First-principles data

compound, case, theory, shortest Zr-N bond length (center to ligand) [Å], "longest Zr-N bond length, centre to ligand [Å]", IAO atomic charge at the Zr centre [e], Bader partial charge on the Zr centre [e]
gaseous Zr(NMe2)4(py), py: pyridine, PBE0-D3(BJ), 2.056, 2.539, 1.38, 2.43